{"compound": "monoclinic sodium hexafluoroferrate", "system": "manganese substituting for iron, 1 in every 4 substituted", "method": "HSE06", "remark": "doubtful", "calculated largest energy gap near the Fermi level [eV]": 3.714}